Calculated properties

According to r2SCAN+rVV10, antipolar orthorhombic (Pbca) HfO2 with Sr on 6.25% of the cation sites and compensating vacancies on 3.12% of the O sites (clamped to the polar phase's (111) plane at +2% biaxial strain, in its own lowest orientation, one quasi-random Hf30Sr2O62 cell) (remark: not checked against measurements; the polar phase is strongly distorted) has a total energy difference with respect to the Pca2_1 ferroelectric film of -11.9 meV per formula unit.
At the DFT (r2SCAN) level, Ga at the coincidence interface of Cu(111) with β-Si3N4(0001) (one solute atom per 0.50 nm², matched at 9:1 surface cells, rotated by 0°, Si3N4 strained by -0.3% and -0.3%) (remark: this method missed its lab check; an idealized interface, with no sites tried inside the Si3N4; the fracture surfaces are metastable; may not be fully relaxed; the conductor would break within itself first; holds only for this coverage, as the guest rebuilds the face; includes a transfer of charge that parted faces wouldn't have) shows a Rice-Wang strengthening energy per solute atom (positive = strengthening, negative = embrittling), solute remaining on the Si3N4 surface of -0.93 eV and a ΔW_sep (solute on the Si3N4 fracture surface) of -0.30 J/m^2.
According to transition-state theory on r2SCAN+rVV10, the reaction O-H* + Si2Cl6 + H2O → O-Si(SiCl3)Cl2* + HCl + H2O (first ligand exchange; SiCl3 = trichlorosilyl) on low-cristobalite SiO2(101) carrying 4.9 single (Q³) SiOH groups per 100 Å² (computational cell spanning 1.63 nm^2) (remark: this method missed its lab check on barriers; the products lie above the transition state) has a decadic logarithm of the unimolecular rate constant (s⁻¹) for reaction of the adsorbed complex at 100 °C of 4.1, a decadic logarithm of the unimolecular rate constant (s⁻¹) for reaction of the adsorbed complex at 200 °C of 5.5, a decadic logarithm of the unimolecular rate constant (s⁻¹) for reaction of the adsorbed complex at 300 °C of 6.4 and a decadic logarithm of the unimolecular rate constant (s⁻¹) for reaction of the adsorbed complex at 400 °C of 7.0.
According to r2SCAN ΔSCF on r2SCAN+rVV10 geometries, a surface Al atom (bonded to 4 O, and to O of the adsorbate; 1.6 Å below the adsorbate-free surface's top heavy atom) beside intact adsorbed MeOH on hydroxylated α-Al2O3(0001), with 5.1 terminal OH and 5.1 bridging OH per nm² (coverage 0.73 per nm²) (remark: a bond of the surface opens) has a binding energy offset of the aluminum 2p3/2 photoemission peak from the substrate's own peak of 0.72 eV, an Al 2p3/2 core-level shift excluding final-state screening, relative to the same line of the substrate of 0.35 eV and a final-state contribution to the Al 2p3/2 core-level shift relative to the substrate peak of 0.37 eV.
At the rev-vdW-DF2 level, COOH on Ir(211) in the presence of preadsorbed EtCp (1.6 ligands/nm²) (periodic surface cell of 1.82 square nanometres) shows a Bader charge on the adsorbate (net) of -0.42 e, a work-function difference between the surface with and without the adsorbate of -0.12 eV and a maximum harmonic vibrational wavenumber of the adsorbate of 3500 1/cm.
At the PBEsol ΔSCF on r2SCAN+rVV10 geometries level, a surface Co atom (bonded to 9 Co, and to 2 C of the adsorbate; 0.2 Å above the adsorbate-free surface's top heavy atom) beside the adsorbed product of the step ZnEt* → Zn* + Et* (earlier: ZnEt2 dissociates at its bond to Et) on bare Co(0001) surface (surface concentration Γ = 1.19 nm⁻²) (remark: its lab check passed, but had no case like this; its calibration, in a metal, may not carry over; the product may have lower forms; about the mean of a spin-split line) shows a Co 2p3/2 core-level binding energy relative to E_F (calibrated against one experimental peak) of 778.21 eV.
At the DFT (r2SCAN) level, AlN (P63mc) with Te on 6.25% of the N sites (3.0×10²¹ cm⁻³) (periodic array of neutral dopants, at the undoped r2SCAN lattice, no spin-orbit coupling) (remark: not checked against measurements; the structure may be peculiar to so small a cell) shows a mean energy of the minority-spin Te p level in the valence band (above the valence band edge) of -0.080 eV, a bottom of the minority-spin Te p level in the valence band (above the valence band edge) of -0.61 eV, a top of the minority-spin Te p level in the valence band (above the valence band edge) of 0.25 eV, a filling of the minority-spin Te p level in the valence band of 100 % and a share on Te of the minority-spin Te p level in the valence band of 41 %.
At the G0W0@ωB97X-D3(BJ)//ωB97X-D3(BJ) level, gaseous W(C2H4)(CO)4 (name: tetracarbonyl(ethylene)tungsten) (remark: not checked against measurements) shows an electron binding energy of occupied level 13, numbered downward from the highest with degenerate levels taken together of 16.3 eV, an electron binding energy of occupied level 14, numbered downward from the highest with degenerate levels taken together of 16.6 eV, an electron binding energy of occupied level 15, numbered downward from the highest with degenerate levels taken together of 18.3 eV, an electron binding energy of occupied level 16, numbered downward from the highest with degenerate levels taken together of 18.7 eV, an electron binding energy of occupied level 17, numbered downward from the highest with degenerate levels taken together of 19.1 eV and an electron binding energy of occupied level 18, numbered downward from the highest with degenerate levels taken together of 20.1 eV.
At the r2SCAN with semicore states level, a Zn atom (bonded to 5 O at 1.93 to 2.45 Å) in amorphous In-Zn-O with In:Zn = 1:3 (pristine, quenched model 7) (remark: such values missed their lab check; a learned potential made the glass) shows a nuclear quadrupole coupling constant C_Q of ⁶⁷Zn of 29.7 MHz.
According to DFT (r2SCAN), a Ga atom (bonded to 4 O; 3.76 Å from the defect) at interstitial H (charge +1; as a hydroxyl; nearest metals Ga at 2.3 Å, Ga at 2.4 Å, Ga at 2.6 Å, Zn at 2.6 Å and Zn at 3.0 Å) in amorphous Ga-Zn-O with Ga:Zn = 2:1 (remark: such values missed their lab check; a learned potential made the glass) has a quadrupole interaction constant C_Q of the ⁷¹Ga nucleus of 17.5 MHz and an asymmetry parameter of the nuclear quadrupole interaction of 0.75.
At the hybrid DFT (HSE06) level, a Si atom (bonded to 3 O at 1.63 to 1.65 Å and 1 N at 1.71 Å; 0.0 Å from the defect's centre; 1.0 Å into the amorphous Si3N4 from the interface) at a regular Si atom (as a self-trapping site) (charge -2; 1.0 Å into the amorphous Si3N4 from the interface) in a stack of SiO2 on Si3N4 (remark: one small model of the interface; a lower structure may be missing) shows a ground-state IAO charge of Si of 1.70 e.
At the r2SCAN with a full core hole level, an O atom (neighbours Ga at 1.85 Å (which has 4 O), Ga at 1.88 Å (5 O), Zn at 2.02 Å (4 O)) in amorphous Ga-Zn oxide (Ga:Zn = 5:1) (defect-free, quenched sample 1, 1 eV broadening, energy scale calibrated to ZnO's measured peak) (remark: not checked against measurements; a learned potential made the glass) shows a peak absorption cross section at the oxygen K edge (1st peak out of 3) of 1.36 Mb, a peak absorption cross section at the oxygen K edge (2nd peak out of 3) of 1.09 Mb and a peak absorption cross section σ_peak at the oxygen K edge (3rd peak out of 3) of 0.58 Mb.
At the r2SCAN+rVV10 level, the reaction CH3* + H* → CH4(g) (recombinative desorption) at a threefold atom at the trench's edge and the dimer atom that it bears (In-CH3 and As-H) on otherwise clean InAs(001)-β2(2×4) (2.96 nm² cell) (remark: this method missed its lab check on barriers; a higher saddle may lie on the way) shows an activation energy barrier (E_a) of 1.63 eV and an E_b,rev referenced to the adsorbed products of 2.17 eV.
According to binary-encounter-Bethe (BEB) theory on G0W0 levels//ωB97X-D3(BJ), gaseous BCl2(OPh) (name: dichloro(phenoxy)borane) (remark: not checked against measurements) has a total ionisation cross section σ_ion for 10 eV electrons of 0.143 Å², a total ionisation cross section σ_ion for 12 eV electrons of 0.781 Å², a total ionisation cross section σ_ion for 15 eV electrons of 3.12 Å², a total ionisation cross section σ_ion for 20 eV electrons of 8.08 Å², a total ionisation cross section σ_ion for 30 eV electrons of 15.5 Å² and a total ionisation cross section σ_ion for 50 eV electrons of 21.7 Å².
At the hybrid DFT (HSE06) level, an N vacancy complexed with added chlorine near the interface of a Si3N4 film with its Si(001) substrate (Si side of interface 1, d = 0.1 Å) (remark: one site in one model; this method missed its lab check) shows an isotropic hyperfine coupling constant A_iso of the 29Si nucleus with the most spin density, charge state -1 of -298.2 MHz.
According to HSE06//r2SCAN+rVV10, initially bare anatase TiO2(001), after adsorbing 0.8 HF per nm² (1.28 nm² cell) (remark: a rebuilt layer, which a real surface needn't reach; the starting surface has a lower form) has a ΔE_vac vs. the unmodified surface (referenced to the potential deep in the slab) of 0.52 eV.
At the rev-vdW-DF2 level, the band of the O-H stretch of OH bonded to Hf (one mode per cell) at the reacting site before the step O-H* + Si2Cl6 → O-Si(SiCl3)Cl2* + HCl (SiCl3 = trichlorosilyl) on hydroxylated m-HfO2(-111) (2.3 terminal OH and 2.3 μ-OH per nm²) (slab model with a cell area of 1.3 nm²) shows a d_avg of the bonds involved in the stretching mode of 0.972 Å.
According to LAK on r2SCAN geometries, ZnO (P63mc) with H on 1.39% of the O sites (5.9×10²⁰ cm⁻³) (periodic array of neutral dopants, at the undoped r2SCAN lattice, no spin-orbit coupling) (remark: not checked against measurements) has an electron Fermi energy referenced to the conduction band edge of 0.748 eV.
At the DFT (r2SCAN) level, a Ga atom (bonded to 5 O; 3.90 Å from the defect) at interstitial H (charge -1; as H on metal; nearest metals Ga at 1.5 Å, Ga at 2.2 Å, Ga at 2.6 Å, Ga at 3.2 Å and Ga at 3.3 Å) in amorphous In-Ga oxide (In:Ga = 1:5) (remark: not checked against measurements; a learned potential made the glass; usually not the lowest form at this charge; without the cell's charged background, about 0.2 eV higher per unit of positive charge; with the core hole its sign may differ) shows a Ga 1s BE shift (initial state only) vs. mean Ga BE of the defect-free film of -0.04 eV and an initial-state ΔBE(Ga 1s) vs. the same atom without the defect of -0.01 eV.
At the r2SCAN+rVV10 level, a free-standing (10-10) film of 3 cation layers cut from α (corundum, R-3c) Ga2O3 (indexed on a 5.0 × 5.0 × 13.4 Å cell, bare) (remark: not checked against measurements; the film left that phase as it relaxed, and what it became depends on the search) shows an effective coordination number CN_eff for cation plane 1, starting from the termination with the higher vacuum level of 3.6, an effective coordination number CN_eff for cation plane 2, starting from the termination with the higher vacuum level of 3.9 and an effective coordination number CN_eff for cation plane 3, starting from the termination with the higher vacuum level of 3.7.
At the HISS level, a nearest-neighbor Zn_{Ga}–Ga_{Zn} pair in Ga1 In1 O4 Zn1 (space group #10) (no cation disorder, net spin moment 1 μB in charge state +1 and 0 μB in charge state 0, charge state +1 being a metastable configuration) (remark: such barriers missed their lab check, and real ones can be far lower) shows a classical barrier to electron trapping by the defect in charge state +1, from configuration-coordinate curves of 0.72 eV.
According to HISS + transition-state theory with a kT/h prefactor, a regular Si-N bond near the interface of Si3N4 on the polar faces of Al0.25Ga0.75N (1.1 Å into the amorphous Si3N4 from interface 2, the N face, (000-1), of Al0.25Ga0.75N against Si3N4, total charge 0, reaction: Si-N + H2 → Si-H + H-N) (remark: one path at one site in one model; the bonds that change differ from those named; not checked against measurements) has a decadic logarithm of the forward rate constant in 1/s, corrected for zero-point energy, at 125 °C of -17.3, a decadic logarithm of the forward rate constant in 1/s, corrected for zero-point energy, at 400 °C of -4.7, a log10 of the ZPE-corrected reverse rate constant in s⁻¹ at 125 °C of -16.7 and a log10 of the ZPE-corrected reverse rate constant in s⁻¹ at 400 °C of -4.4.
According to ωB97M-V//ωB97X-D3(BJ), gaseous MnCp(N2) (name: (cyclopentadienyl)(dinitrogen)manganese) (remark: not checked against measurements) has an adiabatic ionization energy of 5.65 eV.
According to HSE06 on r2SCAN+rVV10 geometries, polar orthorhombic Hf0.5Zr0.5O2 (space group Pca2_1) with 3.12% of the cations replaced by Sc and 3.12% by P (σ = 0, one Hf15Zr15ScPO64 SQS supercell, coherent polarization reversal with polar/spacer layer exchange) (remark: not checked against measurements; may be too low, as this method's own top may lie elsewhere) has a polarization reversal barrier of 41.7 meV per formula unit.